Task: estimate the PET-MAD-S 1.6+D3(BJ) (machine-learned potential) result for GeSi<sub>4</sub>C<sub>5</sub> [I-4m2].
Answer: formation energy from the elements -0.2 eV atom⁻¹

Q: What does PET-MAD-S 1.6 (machine-learned potential) give for PbZr<sub>2</sub>Y<sub>2</sub>Sb [Imma]?
A: The formation energy from the elements is -0.8 eV atom⁻¹.

Q: What does PET-OMAD-S (machine-learned potential) give for SnAuCa<sub>2</sub> [P4/mmm]?
A: The formation energy from the elements is -0.7 eV atom⁻¹.

Task: estimate the r2SCAN meta-GGA result for OsLaGe<sub>3</sub> [I4mm].
Answer: formation energy from the elements -0.6 eV atom⁻¹

Task: estimate the PET-OMat-S (machine-learned potential) result for tetragonal Cs2SiTe4Zn [I-42m].
Answer: formation energy from the elements -0.6 eV atom⁻¹

Q: What does N12 give for Mg<sub>3</sub>Ba<sub>3</sub>Sb<sub>2</sub>AsH<sub>3</sub> [R3] (remark: doubtful: it includes the strain energy of another functional's geometry)?
A: The formation energy from the elements is -0.6 eV atom⁻¹.

Task: estimate the r2SCAN meta-GGA result for CsGeAs [P3m1].
Answer: formation energy from the elements -0.3 eV atom⁻¹

Q: What does MACE-MPA-0 (machine-learned potential) give for Ba2HfTaO6 [P4/mmm]?
A: The formation energy from the elements is -3.2 eV atom⁻¹.

Q: What does r2SCAN meta-GGA give for Si7C [Pmm2]?
A: The formation energy from the elements is 0.1 eV atom⁻¹.

Q: What does r2SCAN meta-GGA give for VCsSe<sub>2</sub> [C2/c]?
A: The formation energy from the elements is -1.2 eV atom⁻¹.

Q: What does MS1 give for TaTiZnGa [I-4m2]?
A: The formation energy from the elements is -0.3 eV atom⁻¹.

Task: estimate the SevenNet-l3i5 (machine-learned potential) result for Zn<sub>3</sub>Cd<sub>4</sub>S<sub>6</sub>Se [R3m].
Answer: formation energy from the elements -0.7 eV atom⁻¹

Q: What does DFT-LDA give for Cu<sub>2</sub>Rh<sub>4</sub>ZrHf<sub>5</sub> [I4/mmm] (remark: doubtful: it includes the strain energy of another functional's geometry)?
A: The formation energy from the elements is -0.6 eV atom⁻¹.

Q: What does r2SCAN meta-GGA give for PtSc<sub>2</sub>O<sub>2</sub> [I4/mmm]?
A: The formation energy from the elements is -2.7 eV atom⁻¹.

Q: What does r2SCAN meta-GGA give for Al8As7Sb [P-4m2]?
A: The formation energy from the elements is -0.6 eV atom⁻¹.

Q: What does HSE06 hybrid DFT give for Pt2AgSn [Fm-3m]?
A: The formation energy from the elements is -0.4 eV atom⁻¹.

Task: estimate the DFT (PBEsol) result for Ga<sub>5</sub>PdSc [P4/mmm].
Answer: formation energy from the elements -0.5 eV atom⁻¹

Q: What does DFT-LDA give for Sn<sub>2</sub>Pb<sub>2</sub>S<sub>3</sub>Se [Cm] (remark: doubtful: it includes the strain energy of another functional's geometry)?
A: The formation energy from the elements is -0.5 eV atom⁻¹.

Q: What does r2SCAN meta-GGA give for Cu<sub>4</sub>WHf [F-43m]?
A: The formation energy from the elements is 0.1 eV atom⁻¹.

Q: What does r2SCAN+rVV10 give for ZrHfSe<sub>3</sub>Te [P3m1]?
A: The formation energy from the elements is -1.4 eV atom⁻¹.

Q: What does MACE-MPA-0 (machine-learned potential) give for Zn<sub>2</sub>Rb<sub>2</sub>OS<sub>2</sub> [C2/m]?
A: The formation energy from the elements is -1.2 eV atom⁻¹.

Task: estimate the r2SCAN meta-GGA result for Zn<sub>3</sub>MgSTe<sub>2</sub>Se [Pmm2].
Answer: formation energy from the elements -0.8 eV atom⁻¹

Task: estimate the HSE06 hybrid DFT result for Ga<sub>2</sub>MgGe<sub>2</sub> [I4/mmm].
Answer: formation energy from the elements 0.1 eV atom⁻¹

Task: estimate the rev-vdW-DF2 result for WSnS2Se2 [R3m] (remark: doubtful: it includes the strain energy of another functional's geometry).
Answer: formation energy from the elements -0.3 eV atom⁻¹

Task: estimate the SevenNet-l3i5 (machine-learned potential) result for HfScBa<sub>2</sub>O<sub>6</sub> [Fm-3m].
Answer: formation energy from the elements -3.1 eV atom⁻¹

Q: What does DFT (PBEsol) give for Cd<sub>6</sub>SeS<sub>3</sub>Te<sub>2</sub> [C2]?
A: The formation energy from the elements is -0.5 eV atom⁻¹.

Q: What does DFT (PBEsol) give for GaCa<sub>3</sub>AsO<sub>3</sub> [P6<sub>3</sub>/mmc]?
A: The formation energy from the elements is -1.9 eV atom⁻¹.

Q: What does WC give for Ti2C [P-31m] (remark: doubtful: it includes the strain energy of another functional's geometry)?
A: The formation energy from the elements is -0.7 eV atom⁻¹.

Task: estimate the r2SCAN meta-GGA result for Sc4PAsBi2 [P2/m].
Answer: formation energy from the elements -1.2 eV atom⁻¹

Task: estimate the DFT-LDA result for Au<sub>2</sub>ScMg [Fm-3m].
Answer: formation energy from the elements -0.8 eV atom⁻¹

Q: What does MACE-MPA-0 (machine-learned potential) give for Ca<sub>2</sub>PSb<sub>2</sub> [Immm]?
A: The formation energy from the elements is -0.7 eV atom⁻¹.

Q: What does AM05 give for MoW<sub>3</sub>Si<sub>8</sub> [P4/mmm] (remark: doubtful: it includes the strain energy of another functional's geometry)?
A: The formation energy from the elements is -0.5 eV atom⁻¹.